Calculated properties

Task: estimate the PET-MAD-S 1.6 (machine-learned potential) result for cuprite-type silver oxide.
Answer: lowest optical phonon at the zone centre (negative if imaginary) 41.69 cm⁻¹

Task: estimate the SevenNet-l3i5 (machine-learned potential) result for orthorhombic Sr2ZrHfO6 (space group Pmm2, #25).
Answer: lowest optical phonon at the zone centre (negative if imaginary) 45.85 cm⁻¹

Task: estimate the MACE-MPA-0 (machine-learned potential) result for PdNi3Ge4 (space group Pm).
Answer: lowest optical phonon at the zone centre (negative if imaginary) 86.62 cm⁻¹

Task: estimate the PET-OMat-S (machine-learned potential) result for rhombohedral ScInN2 (space group R-3m, #166) (+2.4% biaxial strain in the (0001) plane).
Answer: lowest optical phonon at the zone centre (negative if imaginary) 126.3 cm⁻¹

Q: What does MACE-MPA-0+D3(BJ) (machine-learned potential) give for MgSnZn2O4 (space group P-42m) (at 8 GPa)?
A: The lowest optical phonon at the zone centre (negative if imaginary) is 46.28 cm⁻¹.

Task: estimate the optB88-vdW result for trigonal NbWSe2Te2 (space group P3m1, #156).
Answer: lowest optical phonon at the zone centre (negative if imaginary) 15.83 cm⁻¹

Task: estimate the PBE+D3(BJ) result for hexagonal WMoS2Se2 (space group P-6m2, #187) (-1% biaxial strain in the (0001) plane).
Answer: lowest optical phonon at the zone centre (negative if imaginary) 33.11 cm⁻¹

Task: estimate the SevenNet-l3i5 (machine-learned potential) result for tetragonal Na4ZnTe2Cl2 (space group I4/mmm, #139).
Answer: lowest optical phonon at the zone centre (negative if imaginary) -44.62 cm⁻¹

Q: What does PBEsol give for orthorhombic AgCuO (space group Cmme, #67) (+2% uniaxial strain along [001], other dimensions held)?
A: The lowest optical phonon at the zone centre (negative if imaginary) is 33.56 cm⁻¹.

Task: estimate the GFN1-xTB (tight binding) result for hexagonal MoSSe (space group P-6m2, #187) (+1.5% biaxial strain in the (0001) plane) (remark: doubtful: it relaxed to a cell whose proportions differ from the given one's by over 8%).
Answer: lowest optical phonon at the zone centre (negative if imaginary) 17.13 cm⁻¹

Task: estimate the PET-MAD-S 1.6 (machine-learned potential) result for cubic NaCsGeH6 (space group F-43m, #216).
Answer: lowest optical phonon at the zone centre (negative if imaginary) 111.4 cm⁻¹

Task: estimate the LDA result for a 2D sheet of MoSTe.
Answer: lowest optical phonon at the zone centre (negative if imaginary) 163.5 cm⁻¹

Q: What does PBEsol give for rhombohedral barium titanate (+3% biaxial strain in the (0001) plane, other dimensions held)?
A: The lowest optical phonon at the zone centre (negative if imaginary) is 136.6 cm⁻¹, the mean electronic relative permittivity is 5.528, the long-wavelength refractive index (mean over directions) is 2.351 and the birefringence (extraordinary less ordinary index) is -0.174.
In the lab, unstrained BaTiO3 (P4mm) shows an electronic permittivity of 5.4 and a size of the birefringence of 0.064 (single crystal, at 600 nm). In the lab, unstrained BaTiO3 (perovskite, P4mm) shows a refractive index of 2.4.

Task: estimate the r2SCAN result for HgTe (space group P3221) (+2.25% biaxial strain in the (0001) plane).
Answer: lowest optical phonon at the zone centre (negative if imaginary) 22.53 cm⁻¹

Task: estimate the r²SCAN+D3(BJ) result for orthorhombic aluminum thiophosphate (AlPS4) (space group I222, #23) (+2.4% biaxial strain in the (001) plane).
Answer: lowest optical phonon at the zone centre (negative if imaginary) 73.36 cm⁻¹

Task: estimate the LDA result for tetragonal K2Ge2Cl3Br3 (space group P-4m2, #115).
Answer: lowest optical phonon at the zone centre (negative if imaginary) -101.3 cm⁻¹